Simulation summary

* Cu5Zn8 (space group I-43m): r2SCAN+rVV10//rev-vdW-DF2 (remark: not checked against measurements) harmonic formation enthalpy at 298 K -0.130 eV per atom
* Sb substituting for Si at the Σ5 (210)[001] symmetric tilt grain boundary in fluorite NiSi2, one solute atom per 1.30 nm²: PBEsol (remark: not checked against measurements) min E_seg vs. substitutional solute in bulk NiSi2 (E_seg < 0: segregation favored) -1.40 eV
* H-terminated Si(111) (one H per surface Si atom), etch step (*Si)SiBr3 + H2O(g) → *SiH + SiBr3(OH)(g) (H2O breaking the last Si-Si back bond), 1.15 nm² cell: r2SCAN+rVV10 (remark: this method missed its lab check on barriers) activation energy Ea with respect to the adsorbed reactant state 1.81 eV, ETS (relative to separated reactants) 1.59 eV, reverse activation energy relative to the adsorbed products 2.50 eV, overall reaction barrier, taken as the greatest climb from any state to a later one on the energy profile including desorption 1.81 eV
* scission of COOH* into CO2* and H* on Si-terminated MnP-type RhSi(011) (cell axes ordered b < a < c): rev-vdW-DF2 (remark: not checked against measurements) reaction energy at infinite separation of the adsorbed species -0.18 eV
* amorphous ternary oxide containing gallium and zinc in a mole ratio of 1 to 1, O atom (bonded to 4 Zn; 3.89 Å from the defect) at interstitial H (charge -1; as a hydroxyl; nearest metals Ga at 2.4 Å, Ga at 2.5 Å, Zn at 2.5 Å, Ga at 2.7 Å and Ga at 2.9 Å): HSE06 on r2SCAN geometries (remark: such values missed their lab check; a learned potential made the glass; metals trap two of the electrons, and in HSE06 such forms are almost never as stable as charge +1; includes a lasting rearrangement of the glass; the sign means little, as η is near 1) ¹⁷O quadrupolar coupling constant C_Q 1.64 MHz
* shandite-type Pd3Tl2S2, r2SCAN structure: r2SCAN with spin–orbit coupling ρ₀λ product along a (constant mean free path approximation) 28.6 ×10⁻¹⁶ Ω m², resistivity–mean free path product for transport along c, constant-λ approximation 27.0 ×10⁻¹⁶ Ω m², ρ0λ from the directionally averaged conductivity in the constant-mean-free-path approximation 28.0 ×10⁻¹⁶ Ω m²
* hexagonal La2O3 (space group P-3m1), N on O's site, in its lowest form at each charge: r²SCAN (remark: the supercell may bias an open shell's anisotropy; not checked against measurements) lowest principal elastic dipole moment at charge 0 (positive sign: defect expands the lattice) 2.2 eV, P2 (q = 0), elastic dipole tensor eigenvalue with P1 ≤ P2 ≤ P3 (positive for expansion) 2.8 eV, largest principal value of the elastic dipole tensor in charge state 0 (positive for lattice expansion) 2.8 eV
* amorphous ternary oxide containing gallium and zinc in a mole ratio of 2 to 1, Zn atom (bonded to 3 O; 3.64 Å from the defect) at interstitial H (charge -1; as H on metal; nearest metals Ga at 1.7 Å, Ga at 1.8 Å, Ga at 3.2 Å, Ga at 3.3 Å and Ga at 3.6 Å): r²SCAN (remark: such values missed their lab check; a learned potential made the glass; usually not the lowest form at this charge; includes a lasting rearrangement of the glass) ⁶⁷Zn quadrupolar coupling constant C_Q 56.3 MHz, EFG tensor asymmetry 0.07
* freestanding HfO2 membrane with (010) faces and 6 cation layers, derived from the polar oIII polymorph (Pca2_1), polar axis c, with 2 × (O added as a peroxide) on each face per 26 Å² cell: PBEsol on r2SCAN+rVV10 geometries (remark: not checked against measurements) surface energy per unit area (mean of both faces, relative to the crystal and free O2 at 0 K) 1.97 J/m², E_form from bulk monoclinic P21/c and free molecular O2 at 0 K 598.2 meV per cation, total energy of the corresponding bulk phase relative to the bulk m-phase (P21/c) 60.0 meV per cation, adsorption energy per O atom as peroxide, relative to the bare film and O2 (negative if favorable) 0.041 eV, vacuum-level difference ΔE_vac between the two sides (absolute value) 1.16 eV
* CH3CH2CC on Co/Si-terminated CoSi2(110): rev-vdW-DF2 (remark: this method missed its lab check) formation energy referenced to gas-phase CH4 and H2 4.04 eV
* clean (001) surface of GaAs in the β2(2×4) structure, reaction Ga(C2H5)3(g) → Ga(C2H5)2* + C2H5* (dissociative adsorption) at the two atoms of one dimer (bare As and bare As), the dimer is a top one, 2.55 nm² cell: HSE06-D3(BJ)//r2SCAN+rVV10 (remark: r2SCAN+rVV10 missed its lab check on barriers) energy barrier measured from the adsorbed state 1.24 eV, TS energy vs. separated reactants 0.14 eV, activation energy of the reverse reaction 2.07 eV, overall energy barrier (largest rise from any state to a later one) 1.24 eV
* a-SiO2 with a surface OH coverage of 4.1 per nm², reaction [C11H19O2]* + Ru(tmm)(CO)3 → [C11H19O2]Ru(tmm)(CO)2* + CO (Ru(tmm)(CO)3 = tricarbonyl(trimethylenemethane)ruthenium) at a full inhibitor layer of 2,2,6,6-tetramethyl-3,5-heptanedione (enol) (bound by Hthd + OH* → C11H19O2* + H2O; 1.4 per nm²), less one molecule per cell,, 1.45 nm² cell, gas at 10 Pa: transition-state theory on r2SCAN+rVV10 (remark: not checked against measurements; from a constrained structure, not a true saddle; one patch of a glass that a learned potential made; the final products' energy is unknown; the slab has a lower form; with estimated vibrations) log10 of the net turnover frequency in s⁻¹ at 150 °C, neglecting competing reactions -42.5, log10 of the net turnover frequency in s⁻¹ at 250 °C, neglecting competing reactions -34.7, log10 of the net turnover frequency in s⁻¹ at 350 °C, neglecting competing reactions -29.3
* reaction SiBr* + H* → HBr* + Si* on Si/Ti-terminated C54-TiSi2(131) (axes a < b < c): optB88-vdW//rev-vdW-DF2 (remark: not checked against measurements) reaction energy at infinite separation of the adsorbed species 0.79 eV
* Sc–ligand bond breaking in Sc(CH3CH(CH2)CH3)Br2* to produce ScBr2* + CH3CH(CH2)CH3* on the Al/Sc-terminated Al3Sc(111) slab: r2SCAN+rVV10//rev-vdW-DF2 (remark: the same calculation in rev-vdW-DF2 missed its lab check) forward activation barrier from the adsorbed reactant 0.38 eV
* amorphous In-Ga oxide (In:Ga = 1:5), O atom (bonded to 3 Ga; 2.76 Å from the defect) at an O vacancy (charge 0; the missing O was bonded to 3 Ga; nearest metals Ga at 1.5 Å, Ga at 1.6 Å, Ga at 2.3 Å, In at 3.1 Å and Ga at 3.4 Å): HSE06 on r2SCAN geometries (remark: such values missed their lab check; a learned potential made the glass) ¹⁷O quadrupolar coupling constant C_Q 6.09 MHz
* bare Ru(0001) surface, C atom (in C14H16Ru; bonded to 3 H and C; one of 2 alike) of reacted Ru(EtCp)2 (split into C14H16Ru (on Ru) and 2 × H (on Ru)), coverage 0.99 per nm²: r2SCAN ΔSCF on r2SCAN+rVV10 geometries (remark: its lab check passed, but had no case like this; other products may be lower; the hole is probably overscreened in this small cell; a charge-transfer final state, so the main line may lie higher) BE(C 1s) relative to the Fermi edge with single-line experimental calibration 285.44 eV
* native oxide of tungsten, modeled as amorphous WO3 with 4.1 OH per nm², bis(ethylcyclopentadienyl)ruthenium adsorbed on a full inhibitor layer of acetic acid (bound by AcOH + OH* → C2H3O2* + H2O; 3.4 per nm²), 1.46 nm² cell: transition-state theory on optB88-vdW//r2SCAN+rVV10 (remark: not checked against measurements; may be too low, as electrons probably enter the slab's coarsely sampled conduction band; one patch of a glass that a learned potential made; with estimated vibrations) molecular desorption activation energy from the local Arrhenius slope at 250 °C 1.07 eV, log10 of the molecular desorption rate constant in s⁻¹ at 150 °C 5.5, log10 of the molecular desorption rate constant in s⁻¹ at 250 °C 7.9, log10 of the molecular desorption rate constant in s⁻¹ at 350 °C 9.6
* amorphous ternary oxide containing indium and zinc in a mole ratio of 1 to 3, Zn atom (bonded to 3 O and 1 H; to 4 O without the defect; 1.76 Å from the defect) at interstitial H (charge -1; as H on metal; nearest metals Zn at 1.7 Å, Zn at 1.8 Å, In at 2.7 Å, Zn at 2.7 Å and Zn at 2.9 Å): HSE06 on r2SCAN geometries (remark: such values missed their lab check; a learned potential made the glass; usually not the lowest form at this charge) ⁶⁷Zn quadrupolar coupling constant C_Q 19.2 MHz
* displacement of 3 H2O from aqueous [Bi(H2O)8]³⁺ by one HPO4²⁻ ion to form [Bi(H2PO4)(OH)(H2O)4]⁺, ligand, in any protonation state: phosphate: r2SCAN-D4/SMD//B3LYP-D4 with no outer waters (remark: the same calculation in ωB97M-V/SMD missed its lab check; the method's mean absolute error on like measurements is 8.8 log units) lg K for complex formation at 25 °C 22.2
* gas-phase dissociative electron attachment e⁻ + MoOCl(OMe) → MoCl(OMe)⁻ + O: CCSD(T)//ωB97X-D3(BJ) (remark: not checked against measurements; a large triples correction) thermochemical threshold Eth(0 K) 5.35 eV
* intermediate IM1 of aqueous-phase Si–N cleavage by HF in the Si3N4 model cluster Si(NH2)3-NHSiH3, 3 further explicit waters, etchant at 1 mol/L, associative path; at this point: adduct: B3LYP-D4/C-PCM Si-N bond distance (bond to the leaving group) 1.740 angstrom, new-bond length d(Si–F) 1.726 angstrom, new bond–leaving group bond angle 90 degrees
* first intermediate in the aqueous oxidation of the In-P bond of In(OH)2(H2O)-PH2 (a cluster model of InP) by HO2⁻, 3 further explicit waters, etchant at 1 mol/L, multistep oxidation; at this point: with the bond whole and no new group other than water on the metal after the oxidant has split: ωB97M-V/SMD//B3LYP-D4 Wiberg bond order between the central In and the leaving P 0.68, q_IAO(central In) 1.38 e, leaving-phosphorus IAO charge 0.85 e
* tetragonal (P42/nmc) HfO2 with Al on 12.5% of the cation sites, Ge on 6.25% of the cation sites and compensating vacancies on 3.12% of the O sites, stress-free, one quasi-random Hf26Al4Ge2O62 cell: r²SCAN (remark: not checked against measurements; the tetragonal cell is distorted, and is tetragonal only on average) pseudocubic lattice parameter, shortest axis 5.013 angstrom, middle pseudocubic lattice parameter 5.030 angstrom, longest pseudocubic axis 5.165 angstrom
* gas-phase H-loss channel [MoHF2]⁺ → [MoF2]⁺ + H: ωB97M-V//ωB97X-D3(BJ) (remark: not checked against measurements) energy of dissociation at 0 K 2.35 eV